First-principles data

Q: What does RPBE give for CuNiAl3 in P3m1, No. 156 (keeping the PtNiAl3 lattice)?
A: The density of states within about 0.2 eV of the Fermi energy is 0.205 states/eV per atom.

Task: estimate the LDA result for alpha-tantalum hemicarbide in P-3m1, No. 164 (remark: without LO-TO splitting).
Answer: highest phonon wavenumber at q = 0 (without LO–TO splitting) 677 cm⁻¹

Q: What does PBEsol give for CaNi2P2 in I4/mmm, No. 139?
A: The ΔH_f is -0.94 eV per atom.

Q: What does AM05 give for TaRuNiAl in P4mm, No. 99?
A: The ΔH_f is -0.44 eV per atom.